Computed values

Ga$_4$Al$_2$P$_3$As$_3$ in P$\bar{4}$m2, #115 by DD-RSH-CAM -> calculated direct gap E$_g$,dir 2.106 eV